| formula | space group | case | theory | remark | defect formation energy [eV] |
|---|---|---|---|---|---|
| Pd5S2 | P-1 | neutral S vacancy, 28-atom cell, S-rich | HSE06 | doubtful: it includes the strain energy of another functional's geometry | 1.63 |
| Ca2Mg2CuP3 | P63/mmc | neutral P vacancy (7-fold site), 48-atom cell, from the pure elements | r2SCAN | - | 4.16 |
| Sc₂TeSe | P-6m2 | neutral selenium antisite on the tellurium site (Se_Te), 48-atom cell, from the pure elements | PBEsol | - | -0.83 |
| MoW₂Ta | Fm-3m | neutral missing molybdenum atom (v_Mo), 32-atom cell, from the pure elements | SevenNet-l3i5 (machine-learned potential) | - | 4.44 |
| PtPd2Ag3 | P-3m1 | neutral Ag-on-Pt antisite, 36-atom cell, from the pure elements | HSE06 | doubtful: it includes the strain energy of another functional's geometry | -0.29 |
| BiSn₄In₁₀ | I4/m | neutral missing tin atom (v_Sn), 30-atom cell, from the pure elements | r2SCAN | doubtful | -0.12 |
| HgCd₄Te₅ | Cm | neutral hydrogen interstitial (Hᵢ), 30-atom cell, from the pure elements | HSE06 | doubtful: it includes the strain energy of another functional's geometry | 1.85 |
| GeNb2SiSb2 | P-4m2 | neutral Ge interstitial, 24-atom cell, from the pure elements | SevenNet-l3i5 (machine-learned potential) | - | 2.83 |
| In₄ZnMgO₈ | R3m | neutral oxygen self-interstitial (Oᵢ), 28-atom cell, from the pure elements | SevenNet-0 (machine-learned potential) | - | 1.56 |
| Sn₂GeSi₉ | Pmm2 | neutral silicon antisite on the germanium site (Si_Ge), 48-atom cell, from the pure elements | PBEsol | - | -0.01 |
| SiBiTe₃ | - | neutral silicon antisite on the bismuth site (Si_Bi) in a sheet, 30-atom cell, from the pure elements | MS0 | doubtful: it includes the strain energy of another functional's geometry | 1.72 |
| Al₂InNP₂ | Imm2 | neutral missing indium atom (v_In), 30-atom cell, from the pure elements | PET-OMat-S (machine-learned potential) | - | 3.76 |
| In3GaAl2Sb6 | P2 | neutral Sb vacancy (next to 1 Al, 1 Ga and 2 In), 24-atom cell, from the pure elements | LDA | doubtful: it includes the strain energy of another functional's geometry | 2.58 |
| ZrTl₂Se₃ | P2₁/m | neutral argon interstitial (Arᵢ), 24-atom cell, from the pure elements | PBEsol | - | 2.33 |
| Ni₃Si | I4/mmm | neutral missing silicon atom (v_Si), 32-atom cell, Ni-rich | PBEsol | - | 1.50 |
| CuPdHf₄ | Cmmm | neutral palladium antisite on the copper site (Pd_Cu), 36-atom cell, from the pure elements | r2SCAN | - | -1.09 |
| Bi₂SbSe₃ | P-3m1 | neutral missing bismuth atom (v_Bi) (site 1 of 2), 36-atom cell, from the pure elements | HSE06+D3(BJ) | doubtful: it includes the strain energy of another functional's geometry | 3.20 |
| InGa6AlN8 | F-43m | neutral N interstitial, 32-atom cell, from the pure elements | HSE06 | doubtful: it includes the strain energy of another functional's geometry | 4.20 |
| Co₂YSi₂ | I4/mmm | neutral cobalt antisite on the silicon site (Co_Si), 25-atom cell, from the pure elements | r2SCAN | - | 2.75 |
| Al₅CuTa₂ | P4/mmm | neutral copper antisite on the tantalum site (Cu_Ta) (next to 8 Al and 4 Cu), 32-atom cell, from the pure elements | PET-MAD-S 1.6 (machine-learned potential) | - | 1.24 |
| Sn₂Pd₁₃ | P-1 | neutral missing palladium atom (v_Pd) (site 3 of 7), 30-atom cell, Pd-rich | r2SCAN+D3(BJ)-ATM | doubtful: it includes the strain energy of another functional's geometry | 1.10 |
| LaOH | F-43m | neutral lithium interstitial (Liᵢ), 24-atom cell, from the pure elements | AM05 | doubtful: it includes the strain energy of another functional's geometry | 1.36 |
| Ga₈TeSe₄S₃ | P3m1 | neutral missing selenium atom (v_Se) (site 2 of 4), 48-atom cell, from the pure elements | MACE-MPA-0 (machine-learned potential) | doubtful: it includes the strain energy of another functional's geometry | 2.38 |
| In2GaAlSb4 | Pm | neutral In vacancy (site 3 of 4), 32-atom cell, from the pure elements | PBEsol | - | 2.09 |